r²SCAN+rVV10 gives NbNi$_4$ intermetallic [#166] a density of states within about 0.2 eV of the Fermi energy of 1.147 states/eV per atom, a DOS spin polarization near E$_F$ of -58.60 % and a largest local spin magnetic moment μ$_{spin}$ of 0.826 μB. DFT (LDA) gives HfVAl2N2 [Amm2] a density of states within about 0.2 eV of the Fermi energy of 0.567 states/eV per atom. MVS predicts that chromium nickel phosphide (CrNi$_6$P) [#123] (remark: doubtful: the cells may be in different spin or electronic states, so their differences needn't come from the stated change) has a density of states within about 0.2 eV of the Fermi energy of 0.885 states/eV per atom and a DOS spin polarization near E$_F$ of -9.19 %. DFT (r2SCAN) predicts that Zr2Ta2NbCo [C2/m] (+1% uniaxial strain along [001]) has a density of states within about 0.2 eV of the Fermi energy of 0.653 states/eV per atom, an energy relative to the unstrained structure of 0.997 meV atom⁻¹ and a uniaxial stress (tension positive) of 1.718 GPa. hybrid DFT (HSE06) predicts that BaMg$_2$LaFe intermetallic [#123] has a density of states within about 0.2 eV of the Fermi energy of 0.478 states/eV per atom. DFT (PBEsol) gives Nb$_3$W$_2$Mo$_3$ intermetallic [#71] (-2% biaxial strain in the (001) plane) a density of states within about 0.2 eV of the Fermi energy of 0.476 states/eV per atom, an energy relative to the unstrained structure of 18.24 meV atom⁻¹ and a ⟨σ$_∥$⟩ (tension positive) of -9.437 GPa. DFT (PBEsol) predicts that Cr3Mn4 [I4/mmm] has a density of states within about 0.2 eV of the Fermi energy of 1.330 states/eV per atom. SCAN gives Sc$_5$P$_4$Se [#71] (on the lattice of Sc5As4Se) a density of states within about 0.2 eV of the Fermi energy of 0.202 states/eV per atom.